DFT results

Within r2SCAN meta-GGA, an In atom (with a share of the trapped electrons; neighbours O at 2.15, 2.26 and 2.30 Å; nearest metal In at 2.97 Å; 2.27 Å from the defect) at an O vacancy holding one H (charge -1; as H on metal; the missing O was bonded to 2 In and 2 Zn; nearest metals Zn at 2.1 Å, In at 2.2 Å, In at 2.3 Å, Zn at 2.3 Å and Ga at 3.4 Å) in amorphous InGaZnO4 of low density (5.24 g/cm³) (remark: not checked against measurements; a learned potential made the glass; it may ionize in a larger cell; metals trap two of the electrons, and in HSE06 such forms are almost never as stable as charge +1; without the cell's charged background, about 0.2 eV higher per unit of positive charge; with the core hole its sign may differ) is found to have an initial-state In 1s core-level binding energy shift relative to the In average in the defect-free film of 0.40 eV and an initial-state In 1s core-level binding energy shift relative to the same atom in the defect-free structure of -0.12 eV.
Within HSE06 on r²SCAN geometries, an O atom (bonded to 3 In and 1 Ga; to 2 In and 1 Ga without the defect; 2.51 Å from the defect) at an O vacancy holding two H (charge 0; as two H on metals; the missing O was bonded to 1 In and 2 Ga; nearest metals Ga at 1.9 Å, Ga at 2.0 Å, In at 2.2 Å, In at 3.2 Å and Ga at 3.2 Å) in indium gallium oxide (amorphous, 1 In per 1 Ga) (remark: such values missed their lab check; a learned potential made the glass) is found to have a ¹⁷O quadrupole coupling constant (C_Q) of 1.93 MHz.
the gas-phase reaction Rh(allyl)(chd) → Rh(chd) + allyl (chd: 1,3-cyclohexadiene) was studied in ωB97M(2)//PBE0-D3(BJ) (remark: not checked against measurements; a structure keeps a stray imaginary mode), where its DH_298 (bond dissociation enthalpy) equals 375.7 kJ mol⁻¹.
The etch step (*Si)2(*SiH)SiH + HF(g) → (*Si)(*SiH)SiHF + *SiH (HF breaking the Si-Si back bond) on silicon (100)-(2×1) with a single hydrogen on each dimer atom (1.18 nm² surface cell) was studied in RPBE//r²SCAN+rVV10 (remark: not checked against measurements), where its adsorption energy of the reactant in the initial state, negative when bound equals 0.04 eV and its reaction energy referenced to the separated reactants equals -0.07 eV.
Within RPBE-D3//r²SCAN+rVV10, WOCl4/hydroxylated anatase TiO2(001), terminal OH density 4.7 nm⁻² (adsorbed without dissociation, 0.78/nm²) (remark: not checked against measurements; the real surface's reconstruction is left out) is found to have an adsorption energy (negative if bound) of -0.53 eV.
Within DFT (PBEsol), cubic aluminum (Al) (Fm-3m, #225) (under (110)[001] shear, all other stress components relaxed) (remark: past the first instability in r2SCAN) is found to have a true shear stress at a shear strain of 21% of 7.22 GPa, a true shear stress at a shear strain of 24.5% of 7.97 GPa, a true shear stress at a shear strain of 28% of 8.49 GPa, a true shear stress at a shear strain of 31.5% of 8.57 GPa, a true shear stress at a shear strain of 33.2% of 8.43 GPa and a true shear stress at a shear strain of 35% of 7.88 GPa.
Within r2SCAN meta-GGA, an O atom (bonded to 1 Ga and 3 Zn; 2.89 Å from the defect) at an O vacancy (charge 0; the missing O was bonded to 1 Ga and 3 Zn; nearest metals Zn at 2.1 Å, Zn at 2.1 Å, Zn at 2.5 Å, Ga at 2.6 Å and Ga at 3.1 Å) in amorphous mixed oxide of indium, gallium and zinc in the atomic proportions 1:3:6 (remark: not checked against measurements; a learned potential made the glass; with the core hole its sign may differ) is found to have an initial-state O 1s core-level binding energy shift relative to the O average in the defect-free film of 0.67 eV and an initial-state O 1s core-level binding energy shift relative to the same atom in the defect-free structure of 0.16 eV.
the gas-phase dissociation CuCl(thf)⁺ → CuCl + THF⁺ (thf: tetrahydrofuran) was studied in ωB97M-V//ωB97X-D3(BJ) (remark: not checked against measurements; the double hybrid and the other functionals disagree), where its E_diss at 0 K equals 2.14 eV.
Within r²SCAN+rVV10, the reaction Hf-N + H2O → Hf-OH + H-N of one molecule with one Hf-N bond in amorphous Hf2Si2O5N2 network (for a single site chosen for its low-energy transition state, bond length 2.01 Å, the Hf under attack bound to 3 O and 2 N and the departing N to 4 Hf, Hf–N–Hf angles to the bond 96°, 103° and 151°) (remark: this method missed its lab check on reaction energies; a learned potential made the glass; other bonds change too; the search is unsure in glasses with a metal; the attacked bond doesn't fully break) is found to have an energy of the product minus that of the free molecule plus the empty glass of -1.69 eV.
the reaction of adsorbed SiBr with adsorbed H to form adsorbed HBr and adsorbed Si on molybdenum (110) was studied in RPBE//rev-vdW-DF2 (remark: not checked against measurements), where its reaction energy with each species adsorbed separately equals 1.82 eV.
Within HSE06 on r²SCAN geometries, an O atom (bonded to 1 In, 1 Ga and 1 Zn; 3.50 Å from the defect) at an O vacancy holding two H (charge 0; as two H on metals; the missing O was bonded to 2 In and 2 Zn; nearest metals In at 2.2 Å, In at 2.2 Å, Zn at 2.6 Å, Zn at 3.1 Å and In at 3.7 Å) in amorphous mixed oxide of indium, gallium and zinc in the atomic proportions 2:1:2 (remark: such values missed their lab check; a learned potential made the glass) is found to have a ¹⁷O quadrupole coupling constant (C_Q) of 4.29 MHz.
Within rev-vdW-DF2 on r²SCAN+rVV10 geometries, the reaction Si-H + HCl → Si-Cl + H2 of one molecule with one Si-H bond in hydrogenated amorphous silicon carbide (SiC:H) with 42% H (modelled as Si40C44H60) (at one 1.51 Å bond picked as typical, with the attacked Si bonded to 1 H and 3 C, and the leaving H to 1 Si) (remark: not checked against measurements; the glass is a bond-switching model) is found to have an energy of the pre-reaction complex relative to the gas-phase molecule and the bare glass of 0.13 eV.
Within RPBE on r²SCAN geometries, Ca_Ta at the (112) CTB in cubic tantalum (Ta) (Im-3m, #229) (laterally displaced from the ideal structure) (remark: not checked against measurements; the reference site may not be converged) is found to have a segregation energy at the site closest to the fault plane (negative = bound) of -0.227 eV.
Within r²SCAN+rVV10, w-GaN:Yb with Yb at 25% of cation sites (cell and ions relaxed to zero stress, single Ga36Yb12N48 SQS cell) (remark: not checked against measurements) is found to have an a-axis lattice parameter of 3.321 angstrom and a lattice constant c of 5.246 angstrom.
decomposition of surface-bound Co(CH2CHCH) to Co* and CH2CHCH* on Al/Co-terminated CoAl (110) was studied in harmonic transition-state theory on RPBE//rev-vdW-DF2 (remark: the program warned about an electronic state), where its log10 k_fwd (s⁻¹) at 200 °C equals 9.0, its log10 k_fwd (s⁻¹) at 300 °C equals 9.6 and its log10 k_fwd (s⁻¹) at 400 °C equals 10.1.
An O atom (bonded to 3 In; 3.18 Å from the defect) at an O vacancy (charge +2; the missing O was bonded to 3 In and 1 Zn; nearest metals Zn at 2.1 Å, In at 2.4 Å, In at 2.7 Å, In at 2.8 Å and Ga at 3.2 Å) in amorphous mixed oxide of indium, gallium and zinc in the atomic proportions 4:1:1 was studied in LAK on r²SCAN geometries (remark: such values missed their lab check; a learned potential made the glass; includes a lasting rearrangement of the glass), where its ¹⁷O quadrupole coupling constant (C_Q) equals 5.55 MHz.
Within B2GP-PLYP-D3(BJ)//ωB97X-D3(BJ), the gas-phase dissociative ionization e⁻ + GaMe(NH2)2 → GaMe(NH2)⁺ + NH2 + 2 e⁻ (remark: not checked against measurements) is found to have a thermochemical threshold at 0 K of 10.11 eV.
Within B2GP-PLYP-D3(BJ)//ωB97X-D3(BJ), the gas-phase dissociative electron attachment e⁻ + InMe2 → InMe + CH3⁻ (remark: not checked against measurements) is found to have a thermochemical threshold at 0 K of 1.05 eV.
Within r²SCAN+rVV10, the reaction GeH2(g) → GeH2* (addition to dangling bonds; the Ge atom bridges the two sites) at neighbouring atoms of two dimers in one row (bare Ge and bare Ge) on unpassivated, adsorbate-free Si(001) surface, 2×1 (2.36 nm² surface cell) (remark: a state with two lone dangling bonds may have a lower, spin-polarized form) is found to have a d(Ge–Ge) in the product, shorter of two new bonds of 2.51 angstrom and a d(Ge–Ge) in the product, longer of two new bonds of 2.51 angstrom.
cubic germanium (Ge) (Fd-3m, #227) (compression ∥ [100], all other σij = 0) was studied in r2SCAN meta-GGA, where its σ_true (compression positive) at compressive strain ε = 0.8% equals 0.81 GPa, its σ_true (compression positive) at compressive strain ε = 2% equals 2.01 GPa, its σ_true (compression positive) at compressive strain ε = 4% equals 3.93 GPa, its σ_true (compression positive) at compressive strain ε = 6% equals 5.68 GPa, its σ_true (compression positive) at compressive strain ε = 8% equals 7.14 GPa and its σ_true (compression positive) at compressive strain ε = 10% equals 8.28 GPa.
Oxygen-site sulfur (S_{O}) in bromellite (beryllium oxide) was studied in G₀W₀@r²SCAN + r²SCAN relaxation energies (remark: the host's gap may be too narrow; not converged with the cell's size; not checked against measurements), where its double donor level (+2/+1) above Ev equals 2.23 eV.
the gas-phase dissociative ionization e⁻ + Co(CO)2(NO)(CNMe) → Co(CO)2(NO)⁺ + CNMe + 2 e⁻ (CNMe: methyl isocyanide) was studied in ωB97M-V//ωB97X-D3(BJ) (remark: not checked against measurements; far from the other functionals; spin-contaminated), where its thermochemical threshold at 0 K equals 8.66 eV.
Within DFT (PBEsol), the Cu/O/Cu sandwich with fcc (111) leads and an O coverage of 45.2 atoms/nm² (bottom layer named first, in-plane close-packed rows parallel, upper lead aligned with lower lead) (remark: the same calculation in r2SCAN missed its lab check; an idealized interface; the parted faces rebuild; a lower structure may exist) is found to have an interface-stack work of separation, weakest plane of 0.71 J/m2.
gaseous GeF3Cl (name: chlorotrifluorogermane) was studied in binary-encounter-Bethe (BEB) theory on Hartree-Fock orbitals with an ωB97M-V threshold (remark: not checked against measurements), where its electron-impact TICS at 15 eV equals 0.237 Å², its electron-impact TICS at 20 eV equals 1.23 Å², its electron-impact TICS at 30 eV equals 3.74 Å², its electron-impact TICS at 50 eV equals 6.36 Å², its electron-impact TICS at 70 eV equals 7.35 Å² and its electron-impact TICS at 100 eV equals 7.67 Å².